Within PET-OMat-S (machine-learned potential), the (11-20) surface plane of nickeline (nickel arsenide) in P6_3/mmc (3.6-Å-thick slab) is found to have a surface energy of 0.58 J/m2.